Formula	System	Functional	Remark	Thermochemical threshold E_th(0 K) [eV]
the gas-phase ion-pair formation e⁻ + GeH2(iBu) → GeH(iBu)⁺ + H⁻ + e⁻	-	CCSD(T)//ωB97X-D3(BJ)	not checked against measurements	9.65
the gas-phase dissociative electron attachment e⁻ + MoCl5(AsH3) → MoCl4(AsH3) + Cl⁻	-	ωB97M-V//ωB97X-D3(BJ)	not checked against measurements	-1.97
formation of the GaHI⁺/H⁻ ion pair in electron collisions with free GaH2I molecules	-	ωB97M-V//ωB97X-D3(BJ)	not checked against measurements	9.66
formation of the TeF⁺/O⁻ ion pair in electron collisions with free TeOF molecules	-	B2GP-PLYP-D3(BJ)//ωB97X-D3(BJ)	not checked against measurements	11.59
gas-phase ion-pair formation e⁻ + Si(NMe2)(OMe) → Si(OMe)⁺ + NMe2⁻ + e⁻	-	PBE0-D3(BJ)//ωB97X-D3(BJ)	not checked against measurements	9.77
gas-phase reaction e + B(GeH3)Cl2 → GeH3⁺ + BCl2 + 2e	-	B2GP-PLYP-D3(BJ)//ωB97X-D3(BJ)	not checked against measurements	11.36
the gas-phase dissociative ionization e⁻ + IrCp(C2Me2) → IrCp⁺ + MeC≡CMe + 2 e⁻	C2Me2: 2-butyne	r2SCAN-D4//ωB97X-D3(BJ)	not checked against measurements	11.07
gas-phase ion-pair formation e⁻ + Me-amd → CH3NC(CH3)NCH2⁺ + H⁻ + e⁻	parent molecule: the neutral radical of the N,N'-dimethylacetamidinato ligand	r2SCAN-D4//ωB97X-D3(BJ)	not checked against measurements	9.27
gas-phase dissociative ionization e⁻ + RhCp(C2H4)2 → Rh(C2H4)2⁺ + Cp + 2 e⁻	-	PBE0-D3(BJ)//ωB97X-D3(BJ)	not checked against measurements; a ground state's spin is unsure	10.23
the gas-phase dissociative ionization e⁻ + IrCp(C2H4)2 → IrCp(C2H4) + C2H4⁺ + 2 e⁻	-	B2GP-PLYP-D3(BJ)//ωB97X-D3(BJ)	not checked against measurements	12.56
gas-phase dissociative electron attachment e⁻ + ZnMe(iPr) → Zn(iPr) + CH3⁻	-	r2SCAN-D4//ωB97X-D3(BJ)	not checked against measurements	2.90
the gas-phase dissociative ionization e⁻ + NbO → Nb + O⁺ + 2 e⁻	-	CCSD(T)//ωB97X-D3(BJ)	not checked against measurements; some of this molecule's thresholds have a large triples correction	21.25
the gas-phase dissociative electron attachment e⁻ + SnHEt → SnH⁻ + C2H5	-	r2SCAN-D4//ωB97X-D3(BJ)	not checked against measurements	0.57
the gas-phase ion-pair formation e⁻ + SnF2Br2 → SnF2Br⁺ + Br⁻ + e⁻	-	PBE0-D3(BJ)//ωB97X-D3(BJ)	not checked against measurements	9.03
the gas-phase dissociative ionization e⁻ + Mo(NtBu)(OH)2 → Mo(NtBu)(OH)⁺ + OH + 2 e⁻	-	PBE0-D3(BJ)//ωB97X-D3(BJ)	not checked against measurements; a ground state's spin is unsure	10.96
gas-phase DEA reaction IrF2Cl2 + e⁻ → IrFCl2 + F⁻	-	r2SCAN-D4//ωB97X-D3(BJ)	not checked against measurements	0.52
gas-phase dissociative electron attachment e⁻ + Ga(NEtMe)3 → Ga(NEtMe)2⁻ + NEtMe	-	PBE0-D3(BJ)//ωB97X-D3(BJ)	not checked against measurements	1.39
the gas-phase dissociative ionization e⁻ + SiCl2(OMe) → SiCl(OMe) + Cl⁺ + 2 e⁻	-	r2SCAN-D4//ωB97X-D3(BJ)	not checked against measurements	16.03
gas-phase dissociative ionization e⁻ + pyrrolidine → C4H8N⁺ (SMILES [CH]1CCCN1) + H + 2 e⁻	-	ωB97M-V//ωB97X-D3(BJ)	-	9.02
the gas-phase dissociative electron attachment e⁻ + SbClBr2 → SbBr2 + Cl⁻	-	r2SCAN-D4//ωB97X-D3(BJ)	not checked against measurements	-0.26
gas-phase dissociative electron attachment e⁻ + ScCl2(OMe) → ScCl(OMe)⁻ + Cl	-	CCSD(T)//ωB97X-D3(BJ)	not checked against measurements; spin-contaminated	4.20
gas-phase dissociative ionization e⁻ + AsCl2(NEtMe) → AsCl2⁺ + NEtMe + 2 e⁻	-	B2GP-PLYP-D3(BJ)//ωB97X-D3(BJ)	not checked against measurements	11.20
the gas-phase ion-pair formation e⁻ + CdI → Cd⁺ + I⁻ + e⁻	-	CCSD(T)//ωB97X-D3(BJ)	not checked against measurements	6.88
gas-phase EI fragmentation TaFCl2 + e⁻ → [TaFCl]⁺ + Cl + 2e⁻	-	PBE0-D3(BJ)//ωB97X-D3(BJ)	not checked against measurements; a ground state's spin is unsure	12.71
reaction Se(SH)2(g) + e⁻ → Se(SH)(g) + SH⁻(g)	-	CCSD(T)//ωB97X-D3(BJ)	not checked against measurements	-0.13
gas-phase dissociative electron attachment e⁻ + Nb(NtBu)Br2 → NbBr2⁻ + NtBu	-	r2SCAN-D4//ωB97X-D3(BJ)	not checked against measurements; a ground state's spin is unsure	3.66
dissociative electron attachment to gas-phase ZrCl2(NH2) yielding ZrCl(NH2)⁻ + Cl	-	PBE0-D3(BJ)//ωB97X-D3(BJ)	not checked against measurements	4.56
reaction P(SiH3)2(g) + e⁻ → P(SiH3)(g) + SiH3⁻(g)	-	PBE0-D3(BJ)//ωB97X-D3(BJ)	not checked against measurements	1.58
the gas-phase dissociative electron attachment e⁻ + ZrCl3(OSiH3) → ZrCl3⁻ + SiH3O	-	B2GP-PLYP-D3(BJ)//ωB97X-D3(BJ)	not checked against measurements; a ground state's spin is unsure; spin-contaminated	4.55
gas-phase dissociative electron attachment e⁻ + HfCp(NH2) → HfCp + NH2⁻	-	r2SCAN-D4//ωB97X-D3(BJ)	not checked against measurements	3.88
the gas-phase dissociative ionization e⁻ + Si(OH)3(OMe) → Si(OH)2(OMe) + OH⁺ + 2 e⁻	-	CCSD(T)//ωB97X-D3(BJ)	not checked against measurements	18.85
the gas-phase dissociative electron attachment e⁻ + ZrMe2 → ZrMe + CH3⁻	-	r2SCAN-D4//ωB97X-D3(BJ)	not checked against measurements; a ground state's spin is unsure	3.07